Calculated properties

a C vacancy near the interface of nitrided SiO2 on the polar faces of 4H-SiC, 3.2 Å into the 4H-SiC from interface 2, the C face, (000-1), of 4H-SiC against nitrided SiO2, at a site bonded to 4 Si / HSE06 hybrid DFT (remark: one site in one model; includes a wider rearrangement of the stack; the carrier is trapped on other atoms nearby; involves a charge that breaks a bond of the interface's own; this method missed its lab check) / vertical level above valence band of 4H-SiC (charge +1 to 0) 1.95 eV / relaxation energy after the vertical transition (charge +1 to 0) 0.68 eV / vertical level above valence band of 4H-SiC (charge 0 to +1) 0.62 eV / relaxation energy after the vertical transition (charge 0 to +1) 0.65 eV / mass-weighted displacement ΔQ between the charge states (+1/0) 1.9 amu^½ Å